Calculated properties

CH3NHCH2 adsorbate on Mo(110) / RPBE//rev-vdW-DF2 (remark: the same calculation in rev-vdW-DF2 missed its lab check) / E_f [CH4(g)/NH3(g)/H2(g) reference] 1.90 eV
oxygen interstitial (O_i) in amorphous In-Ga oxide with In:Ga = 1:5, at a site where it rests at charge 0 as a peroxide ion, with O bonded to Ga at 1.88 Å, In at 2.13 Å, and O bonded to Ga at 1.86 Å / r2SCAN (remark: a learned potential made the glass; not checked against measurements, and a related check on crystals missed; a single hole may be bound too weakly; one site in one model; includes a lasting rearrangement of the glass) / defect correlation energy U_eff -0.52 eV
AlMe2Cl adsorbed on bare Ge(111), with adatoms and rest atoms (2×2), coverage 0.60 per nm², intact / r²SCAN+rVV10 (remark: this method missed its lab check; counts from the monomer, though the vapour can be largely dimers) / adsorption energy E_ads (negative = exothermic) -1.14 eV
hexagonal GaN, K_Ga, net spin 2 μB at charge 0 and 1 μB at charge -1 / HISS (remark: the spin is unsure; such barriers missed their lab check, and real ones can be far lower) / Marcus-theory energy barrier to electron capture, initial charge 0 0.97 eV / E_b (Marcus), hole capture, q = -1 0.23 eV
SiCl/CoSi2(110), Co/Si-terminated surface, 1.21 nm² cell / optB88-vdW//rev-vdW-DF2 (remark: not checked against measurements; lies above a mixture of thinner and denser layers in rev-vdW-DF2) / integral formation energy per adsorbate at 3.3 nm⁻² coverage, vs. SiH4(g), HCl(g) and H2(g) -1.55 eV / integral formation energy per adsorbate at 4.9 nm⁻² coverage, vs. SiH4(g), HCl(g) and H2(g) -1.57 eV / integral formation energy per adsorbate at 8.2 nm⁻² coverage, vs. SiH4(g), HCl(g) and H2(g) -1.53 eV
amorphous In-Ga-Zn oxide (In:Ga:Zn = 10:1:1), In atom (bonded to 6 O; 3.14 Å from the defect) at interstitial H (charge -1; as a hydroxyl; nearest metals In at 2.4 Å, In at 2.5 Å, In at 2.6 Å, In at 2.9 Å and In at 3.1 Å) / r2SCAN (remark: such values missed their lab check, which had only other elements; a learned potential made the glass; it may ionize in a larger cell; metals trap two of the electrons, and in HSE06 such forms are almost never as stable as charge +1) / C_Q (e²qQ/h) of ¹¹⁵In -120 MHz / quadrupolar asymmetry 0.36
gaseous CrS3, name: chromium trisulfide / binary-encounter-Bethe (BEB) theory on Hartree-Fock orbitals with an ωB97M-V threshold (remark: not checked against measurements; its ionization threshold is unsure; Hartree-Fock's electronic state may differ from DFT's; spin-contaminated) / maximum total EI cross section 12.6 Å² / E(σ_max) for electron-impact ionization 68 eV
the gas-phase dissociative ionization e⁻ + GaFBr2 → GaBr2 + F⁺ + 2 e⁻ / ωB97M-V//ωB97X-D3(BJ) (remark: not checked against measurements) / reaction threshold energy from thermochemistry at 0 K 22.51 eV